Computed values

Ag2Au3Sn [#12], -1% biaxial strain in the (001) plane by r2SCAN meta-GGA => a 8.909 Å, b lattice parameter 4.898 Å, lattice constant c 5.790 Å, density 13.97 g/cm^3, mean distance to the closest neighbouring atom 2.851 Å, shortest Ag–X distance (X in the first shell) 2.846 Å
Ga3InSe4 [#156] by PBE+D3(BJ) => a 3.832 Å, lattice constant c 16.07 Å, density 5.198 g/cm^3, mean distance to the closest neighbouring atom 2.513 Å, shortest Ga–X distance (X in the first shell) 2.446 Å, longest Ga–X distance (X = first-shell neighbor) 2.619 Å